Simulation summary

β-Si3N4(0001) with 6.0 OH and 6.0 NH per nm², reaction O-H* + Ru(EtCp)2 → O-Ru(EtCp)* + EtCpH (Ru(EtCp)2 = bis(ethylcyclopentadienyl)ruthenium) at a full inhibitor layer of (dimethylamino)trimethylsilane (bound by SiMe3(NMe2) + H* → SiC3H9* + C2H7N; 2.0 per nm²), less one molecule per cell,, 1.50 nm² cell; r²SCAN+rVV10 (remark: not checked against measurements; the slab has a lower form); reaction energy to the adsorbed products, relative to the separated reactants: 0.08 eV; reaction energy from the separated reactants to the separated products: 1.80 eV
Y on the Hf sublattice paired with a missing O atom at the 180° ferroelectric domain wall on (010) in polar orthorhombic (Pca2₁) Hf$_{0.5}$Zr$_{0.5}$O$_2$, polar layers in register with no change of tetragonal pattern, alternating cation planes normal to c, complex with q = +1 at (0, 0, 0) and (-0.25, -0.25, -0.25) referred to the non-polar parent cell, O site in 3-fold coordination, domain boundary area of 53 Å² per complex; HSE06 on r²SCAN+rVV10 geometries (remark: not checked against measurements; uncorrected for its images' field, which can attract the wall; the defect changes its form as the wall passes); magnitude of ΔE between the domains on either side of the wall: 0.083 eV
single Mo atom on suspended graphene with a hexavacancy (one C6 ring missing) whose 6 rim atoms are each saturated with one F; HSE06+rVV10 on r²SCAN+rVV10 geometries (remark: the same calculation in r2SCAN+rVV10 missed its lab check; the highest hop lies on one face, not in the crossing); saddle-point energy for permeation relative to the free atom: 0.59 eV; energy of the penetration transition state referenced to the adatom on the pristine sheet: 0.86 eV
CH$_3$CH(CH)OH* → CH$_3$C(CH)OH* + H* on Rh(111); harmonic transition-state theory on rev-vdW-DF2 (remark: this method missed its lab check on barriers); log10 k$_f$(200 °C) in s⁻¹: 9.9; log10 k$_f$(300 °C) in s⁻¹: 10.5; log10 k$_f$(400 °C) in s⁻¹: 11.0; log10 of the reverse rate coefficient in s⁻¹ per surface site at 300 °C, for unit coverages of the reacting species: 6.6
(11$\bar{2}$0) 180° domain wall in wurtzite Al$_{0.875}$B$_{0.125}$N, armchair inversion domain boundary, single random configuration of 240 sites; HSE06 on r²SCAN+rVV10 geometries (remark: not checked against measurements); domain wall formation energy per unit area: 304 mJ/m²; mean areal energy barrier for flat-wall motion over one step: 271 mJ/m²
In-Zn-O in the amorphous phase (In:Zn at. ratio 1:1), O atom (bonded to 3 In and 1 Zn; 3.46 Å from the defect) at interstitial H (charge -1; as H on metal; nearest metals In at 1.7 Å, In at 1.9 Å, In at 2.7 Å, In at 2.8 Å and In at 3.4 Å); r²SCAN (remark: not checked against measurements; a learned potential made the glass; usually not the lowest form at this charge; without the cell's charged background, about 0.2 eV higher per unit of positive charge; with the core hole its sign may differ); initial-state O 1s binding energy relative to the average for oxygen in the defect-free film: -0.01 eV; initial-state contribution to the O 1s binding energy shift, referenced to the same atom with no defect present: 0.02 eV
pristine Mo(110), reaction [C4H9S]* + MoCl5 → Cl* + [C4H9S]MoCl4* at a full inhibitor layer of butanethiol (bound by BuSH → C4H9S* + ½ H2; 5.9 per nm²), less one molecule per cell,, A = 1.54 nm² per cell; rev-vdW-DF2//r²SCAN+rVV10 (remark: not checked against measurements; other bonds change too; the separated products may be too high); reaction energy from the separated reactants to the separated products: 0.78 eV
one Ga atom on free-standing monolayer 1H-NbS2 with two S vacancies, one in each face and as close as they can be; r²SCAN+rVV10 on rev-vdW-DF2 geometries (remark: this method missed its lab check; noisy, as this method makes the sheet falsely magnetic); depth of the deepest binding site below the free-atom energy (positive if bound): 3.28 eV; saddle-point energy for permeation relative to the free atom: -1.84 eV; energy at the global minimum site vs. adatom on the pristine sheet: -0.06 eV; energy of the penetration transition state referenced to the adatom on the pristine sheet: 1.38 eV
α-quartz SiO$_2$(0001) with a geminal silanol density of 9.7 nm⁻², O atom (bonded to O and Si of the surface) of reacted atomic O (turned into HO2 (with OH from the slab, on Si)), surface coverage 0.70 nm⁻²; r²SCAN ΔSCF on r²SCAN+rVV10 geometries (remark: not checked against measurements; other products may be lower; less sure, as electrons probably drifted into a level that the hole pulls down); O 1s core-level shift with respect to O bound to 2 H atoms in gaseous H$_2$O: -0.72 eV; final-state relaxation contribution to the O 1s chemical shift from oxygen bonded to 2 hydrogen atoms in the free H$_2$O molecule: -2.62 eV
clean (11$\bar{2}$0) face of GaN, reaction GaCH3(g) → GaCH3* (adsorption of a growth species), A = 1.14 nm² per surface cell; HSE06-D3(BJ)//r²SCAN+rVV10 (remark: not checked against measurements); energy of the adsorbed system relative to the separated surface and adsorbate: -2.38 eV
CH3CH2C(O)CHCHCHC(a) → CH3CH2C(O)CHCCHC(a) + H(a) on the Ru(0001) facet; optB88-vdW//rev-vdW-DF2 (remark: not checked against measurements); reaction energy with each species adsorbed separately: -0.23 eV
gas-phase reaction As(NHMe)3 → AsH(NHMe)2 + HN=CH2; ωB97M-V//PBE0-D3(BJ) (remark: not checked against measurements); single-step barrier height in enthalpy at 298 K: 225.9 kJ mol⁻¹; ΔG^‡ for one step at 298 K, 1 bar: 227 kJ mol⁻¹; ΔG^‡ for one step at 500 K, 1 bar: 227 kJ mol⁻¹; ΔG^‡ for one step at 700 K, 1 bar: 228 kJ mol⁻¹
Al (Fm$\bar{3}$m, No. 225), self-supporting film (orientation (100), thickness 1.2 nm), at 300 K, for charge transport in the [001] direction in a slab of 6 atomic planes; PBEsol on rescaled r²SCAN geometries (remark: not checked against measurements); width-normalized ballistic conductance: 23.4 G₀/nm; ballistic conductance per unit area: 1.50 ×10¹⁵ S/m²; area-normalized ballistic conductance relative to bulk: 0.971; σ/σ$_{bulk}$ in the constant relaxation time approximation with τ = τ$_{bulk}$: 0.911
dissociative electron ionisation of an isolated SiClBr$_2$I molecule into SiClBr$_2$⁺, atomic iodine and 2 outgoing electrons; B2GP-PLYP-D3(BJ)//ωB97X-D3(BJ) (remark: not checked against measurements); 0 K thermochemical threshold energy: 10.64 eV
In-Ga-O in the amorphous phase (In:Ga at. ratio 3:1), O atom (bonded to 2 In and 2 Ga; 3.83 Å from the defect) at interstitial H (charge -1; as H on metal; nearest metals In at 1.8 Å, In at 2.2 Å, In at 2.5 Å, In at 3.0 Å and In at 3.1 Å); LAK on r²SCAN geometries (remark: such values missed their lab check; a learned potential made the glass; usually not the lowest form at this charge; the sign means little, as η is near 1); ¹⁷O quadrupolar coupling constant C_Q: -2.95 MHz
rhombohedral BaTiO$_3$, As in an interstitial position, chemical potentials referenced to the elemental phases; rev-vdW-DF2 with HSE06 band edges (remark: a lower state may be missing; not checked against measurements); midgap formation energy: 4.18 eV; thermodynamically stable charge state at E$_F$ = E$_{VBM}$ + E$_g$/2: 3 e
zinc-blende CdS (F-43m), C on S's site; DD-RSH-CAM (remark: a further charge may be stable; a charge may not be stable); lowest stable charge state: -2 e
individual Pd atom on a free-standing 1H-MoS$_2$ membrane with a defect cut from its upper face by removing one Mo and three S atoms bonded to it; HSE06+rVV10 on r²SCAN+rVV10 geometries (remark: the same calculation in r2SCAN+rVV10 missed its lab check); depth of the deepest binding site below the free-atom energy (positive if bound): 4.61 eV; saddle-point energy for permeation relative to the free atom: -3.93 eV; energy at the global minimum site vs. adatom on the pristine sheet: -2.46 eV; energy of the penetration transition state referenced to the adatom on the pristine sheet: -1.78 eV
3C-SiC, Mn-for-C substitution, charge state +1, 2 unpaired electrons, off-site Mn resembling a vacancy-interstitial pair, free-carrier scattering neglected; PBEsol (partly with r²SCAN force constants) + T-matrix and Boltzmann transport (remark: the same calculation in r2SCAN missed its lab check on dopants that give free carriers; the defect's scattering is probably a little low; leaves out scattering by the defect's spin or reorientation; may not be converged in the phonon mesh; rough, as it's largely extrapolated to long waves; from a small supercell, whose images affect the defect strongly); 300 K lattice thermal conductivity at a defect density of 1E21 cm-3: 62.0 W/m·K
gaseous C2Cl4, name: tetrachloroethylene; CCSD(T)//ωB97X-D3(BJ); VIE: 9.55 eV; adiabatic IE: 9.28 eV; electron affinity (adiabatic): 0.56 eV
W(110), with half a layer of O in threefold hollows (2×1), inhibitor layer of (dimethylamino)trimethylsilane (bound by SiMe3(NMe2) → SiC3H9* + C2H6N*), 1.70 nm² cell, 0.6 molecules per nm²; r²SCAN+rVV10 (remark: sensitive to the site); fractional coverage based on van der Waals radii: 0.32; largest pinhole diameter: 8.6 Å; mean molecular height above the surface, measured to the topmost atom: 3.8 Å
zircon-type ZrSiO$_4$, diffusion of interstitial Cu, path: the lowest for long-range travel along one line, charge +1; r²SCAN (remark: not checked against measurements); activation energy for migration under hydrostatic strain, volume change -1.5%: 0.050 eV; activation energy for migration under hydrostatic strain, volume change +1.5%: 0.038 eV; activation energy for migration under -2% biaxial strain in the (001) plane: 0.067 eV; activation energy for migration under +2% biaxial strain in the (001) plane: 0.021 eV; diffusion barrier for the most favourable orientation under uniaxial [100] loading, strain -1%: 0.049 eV; diffusion barrier for the most favourable orientation under uniaxial [100] loading, strain +1%: 0.036 eV
gas-phase reaction GaMe2(NH2) → GaMe2 + NH2; PBE0-D3(BJ) (remark: not checked against measurements); BDE at 298 K: 378.4 kJ mol⁻¹; ΔS$_{rxn}$ at 298 K and 1 bar: 157 J/(mol K)
amorphous In-Ga-Zn-O (In:Ga:Zn = 4:2:3), H atom (of a hydroxyl; nearest O at 0.976 and 2.22 Å; its O has In at 2.13 Å (which has 5 O), Zn at 2.16 Å (4 O), In at 2.22 Å (5 O)) at interstitial H (charge +1; as a hydroxyl; nearest metals In at 2.6 Å, In at 2.7 Å, Zn at 2.9 Å, In at 3.2 Å and In at 3.3 Å); r²SCAN (remark: such values missed their lab check, which had only other elements; a learned potential made the glass); ²H quadrupole coupling C_Q (eQV_zz/h): 0.268 MHz; asymmetry parameter η of the electric field gradient tensor: 0.03